## CuAuSn, slab model of the (001) surface, about 13 Å thick, with indium in place of the outermost tin
DFT-PBE results
work function φ: 4.32 eV

## PdAuSn2 [P-3m1], (10-10) surface, 7.3 Å film
DFT-PBE results
work function φ: 4.08 eV

## delta-MoN [P6_3mc, hexagonal], Sn at the Mo position (site 2 of 2), doped with 12.5% tin
DFT-PBE results
density of states N(E) averaged over approximately E_F ± 0.4 eV: 0.481 states/eV per atom

## HfSnO4 [P21/m]
DFT-PBEsol results
a: 5.440 Å
b lattice parameter: 3.454 Å
cell parameter along the c axis: 7.529 Å
density: 8.637 g/cm3
mean nearest-neighbour (NN) spacing: 2.040 Å
angle β between the conventional lattice vectors a and c: 101.0 °